Nb13KO33 (Pmmm, orthorhombic) | GGA-PBEsol | magnetization M: 0.00 Bohr magnetons per atom
K7CsSi8 (P4122, tetragonal) | the study of doping limits (r2SCAN+rVV10, against HSE06's band edges) | n-type doping limit below the CBM: 0.11 eV | p-type dopability limit above the valence band edge: -0.05 eV | lesser of the p-type doping limit above EV and the n-type doping limit below EC: -0.05 eV
ZrLa2CaO6 (P21/c, monoclinic) | r²SCAN | computed electronic band gap: 4.78 eV
spinel Sc2MgSe4 (Fd-3m, cubic) | r²SCAN | B0: 63 GPa
Co2(SeO3)F2 (Pnma) | r2SCAN+U | B0: 81 GPa
TiHf2O6 (P21/c, monoclinic) | HSE | computed electronic band gap: 4.50 eV
Ba10La2Cu3O6N6 (Immm) | GGA-PBEsol | D_calc: 6.21 g cm⁻³ | E_compound − E_competing phases: 32 meV per atom | total DOS at the Fermi energy: 0.40 per eV per atom
Sn8Ga7Ti20 (Cmcm, orthorhombic) | r²SCAN | B0: 120 GPa
(110) ZnMgO2 surface (P4/nmm, tetragonal) | r²SCAN | specific surface energy: 0.95 J m-2
niningerite (MgS) | HSE | E_f: -1.59 eV atom⁻¹ [experiment: formation enthalpy -348 kJ/mol (niningerite, 298.15 K)]
TaLaSrO4F2 (P-1, triclinic) | r2SCAN with spin-orbit coupling, ΔSCF scaled to measurement | position of the A absorption band of Bi³⁺: 4.67 eV
CaCo3As8O16 (P2) | r2SCAN+U | D_calc: 4.28 g cm⁻³ | E_compound − E_competing phases: 31 meV per atom
(11-21) TaNi2Si surface (P63/mmc, hexagonal), no spin | GGA-PBEsol | specific surface energy: 2.79 J m-2
Nb3Pd2Te (I4/mmm) | r²SCAN | magnetization M: 0.00 Bohr magnetons per atom
ZnS2 (P-421m, tetragonal) | HSE | computed minimum vertical gap between the valence and conduction bands: 3.50 eV | D_calc: 2.94 g cm⁻³ | E_compound − E_competing phases: 147 meV per atom
(21-30) ReV3Hf2 surface (P63/mmc, hexagonal) | r²SCAN | workfunction: 3.62 eV
(100) anatase TiO2 surface (I41/amd, tetragonal), on: cation | r²SCAN | E_ads (H2O, metal/metalloid ion site): -0.71 eV | E_ads (NH3, metal/metalloid ion site): -0.90 eV | adsorption energy difference (H2O minus NH3) at a metal or metalloid cation site: 0.19 eV
Na3Sn2GeP3 (P31m) | r2SCAN+rVV10 | B0: 38 GPa
Hf3NiS6 (P31m, trigonal) | r²SCAN | magnetization M: 0.00 Bohr magnetons per atom
K2Mo2O7 (C2/m) | r²SCAN | E_f: -2.22 eV atom⁻¹
Ir2Ta (Pnma, orthorhombic) | r²SCAN | V/N: 15.3 A^3/atom
ScMoO3 (P-1) | HSE | computed minimum vertical gap between the valence and conduction bands: 2.79 eV | D_calc: 5.42 g cm⁻³
SrO2 (Immm, orthorhombic) | r²SCAN | E_f: -2.08 eV atom⁻¹ [experiment: SrO2 (I4/mmm): formation enthalpy -641.42 kJ/mol (298 K)]
In2BiLaS6 (Pmn21, orthorhombic) | r2SCAN+rVV10 | magnetization M: 0.00 Bohr magnetons per atom